Cs2LiYI6 (Fm-3m) (+1% uniaxial strain along [110]) was studied in TASK (remark: doubtful), where its average electron effective mass equals 1.24 mₑ.
TiAl$_2$ intermetallic (Cmmm, orthorhombic) was studied in vdW-DF3-opt1 (remark: doubtful: it includes the strain energy of another functional's geometry), where its formation energy from the elements equals -0.45 eV atom⁻¹.
Within r2SCAN meta-GGA, Pt$_2$Ni intermetallic (P-3m1, trigonal) is found to have a total magnetic moment per atom of 0.58 Bohr magnetons per atom.
Within rev-vdW-DF2, Sb$_2$S$_3$ (P2$_1$/m, monoclinic) is found to have a median ħω of optical transitions of 2.705 eV.
Within DFT (PBEsol), Hf$_3$Ru intermetallic (Pm-3n, cubic) (with the lattice vectors of Nb$_3$Ru) is found to have a reflectance R at λ = 589 nm of 62.19 %, a refractive index at 589 nm of 3.853, an optical constant k at λ = 589 nm of 4.149, a refractive index at 193 nm of 1.843 and an optical constant k at λ = 193 nm of 2.067.
Nb$_2$Si$_2$CGe$_3$ (Cmm2, orthorhombic) was studied in r2SCAN+rVV10 (remark: doubtful: it includes the strain energy of another functional's geometry), where its formation energy from the elements equals 0.29 eV atom⁻¹.
CaSbS$_3$ (R-3, rhombohedral) was studied in rev-vdW-DF2, where its formation energy from the elements equals -0.92 eV atom⁻¹.
PbS$_2$ (lead sulfide) (P6$_3$mc, hexagonal) was studied in r2SCAN+rVV10, where its Voigt–Reuss–Hill shear modulus equals 17.43 GPa, its E$_{VRH}$ equals 44.73 GPa, its elastic constant C$_{11}$ equals 98.74 GPa, its elastic constant C$_{12}$ equals 36.61 GPa and its elastic constant C$_{13}$ equals 18.39 GPa.
SbAlCl6 (C2/m) (-1% biaxial strain in the (010) plane) was studied in rev-vdW-DF2, where its atomic volume equals 28.9 A^3/atom.
Ru$_6$CuRhAl$_{16}$ intermetallic (C2/m, monoclinic) ((001) plane strained biaxially by +2%) was studied in PET-OMAD-S (machine-learned potential), where its E$_{strained}$ − E$_{unstrained}$ equals 5.694 meV/atom and its average in-plane stress (tensile positive) equals 3.320 GPa.
Within WC, LaAu2Hg2 (I4/mmm) is found to have a density of electronic states g(E) within roughly 0.2 eV on either side of the Fermi level of 0.509 states/eV per atom.
Within MACE-MPA-0 (machine-learned potential), La6SbBi5 (C2/m) is found to have a formation energy from the elements of -1.11 eV atom⁻¹.
In the lab, SrTiO3 (Pm-3m) shows a refractive index of 2.409 (single crystal, at 589 nm). Within DFT (PBEsol), SrTiO$_3$ (strontium titanium oxide) (Imma, orthorhombic) is found to have an onset energy of strong light absorption (abs. coeff. 10/μm) of 2.596 eV, a refractive index at 589 nm of 2.911, an optical constant k at λ = 589 nm of 0.029 and a refractive index at 193 nm of 1.924.
Within SevenNet-l3i5 (machine-learned potential), Ta$_8$CP$_3$ (P422, tetragonal) is found to have an elastic constant C$_{44}$ of 88.22 GPa, a Poisson's ratio (Voigt–Reuss–Hill average) of 0.339, a longitudinal wave speed c$_L$ in a polycrystal of 4.861 km s⁻¹, a S-wave velocity of the polycrystalline material of 2.400 km s⁻¹ and a Debye temperature derived from elastic moduli of 324.3 K.
Within AM05, NbPt$_2$ intermetallic (Immm, orthorhombic) (remark: doubtful: it includes the strain energy of another functional's geometry) is found to have a formation energy from the elements of -0.73 eV atom⁻¹.
Within DFT (PBEsol), W$_2$Si$_3$ (tungsten silicide) (C2/m, monoclinic) is found to have an atomic volume of 15.1 A^3/atom.